Ba2CrO9V2 (P21) by PBE+U -> cell parameter a 8.565 Å, b lattice parameter 5.895 Å, lattice constant c 9.433 Å, conventional unit-cell parameter β 114.0 degrees
H4Mg3O5 (P-3m1), +0.8% strain applied along the [1-100] axis by PBE+D3(BJ) -> cell parameter a 3.107 Å, lattice constant c 11.87 Å, ρ 2.640 g/cm3, ⟨dNN⟩ 1.344 Å, minimum distance from O to its nearest neighbors 0.969 Å, d_max from O to its first coordination shell 2.175 Å
BrMgPV (Pmm2) by PBEsol -> cell parameter a 3.979 Å, b lattice parameter 4.325 Å, lattice constant c 5.641 Å, ρ 3.184 g/cm3, ⟨dNN⟩ 2.424 Å
O3W (P-421m), biaxially strained by +2.4% in the (001) plane by r2SCAN -> cell parameter a 7.773 Å, lattice constant c 3.756 Å, ρ 6.786 g/cm3, ⟨dNN⟩ 1.814 Å, minimum distance from O to its nearest neighbors 1.785 Å, d_max from O to its first coordination shell 2.116 Å [measured: unstrained O3W (P21/c): density 7.16 g/cm³ (specific gravity)]